r2SCAN run on TiS (titanium monosulfide) (space group F-43m) (remark: doubtful: it includes the strain energy of another functional's geometry) finished: energy relative to the R-3m structure = 375.9 meV/atom
PBE run on HfZrO4 (HZO) (space group Cmmm) (remark: doubtful: it includes the strain energy of another functional's geometry) finished: energy relative to the R-3m structure = -52.77 meV/atom
LAK run on Mg3ZnO4 (space group P4/mmm) (remark: doubtful: it includes the strain energy of another functional's geometry) finished: energy relative to the R-3m structure = 1.17 meV/atom
PET-OMAD-S (machine-learned potential) run on Sb (antimony) (space group P6_3/mmc) (remark: doubtful: it includes the strain energy of another functional's geometry) finished: energy relative to the R-3m structure = 143.1 meV/atom
LDA run on 6H-GeC (space group P63mc), started as P63mc (form 2) finished: energy relative to the R-3m structure = -100.5 meV/atom
r2SCAN run on MgO (space group Pm-3n) (remark: doubtful: it includes the strain energy of another functional's geometry) finished: energy relative to the R-3m structure = 135.4 meV/atom
PET-MAD-S 1.6 (machine-learned potential) run on rock-salt silicon carbide (space group Fm-3m) (remark: doubtful: it includes the strain energy of another functional's geometry) finished: energy relative to the R-3m structure = -63.89 meV/atom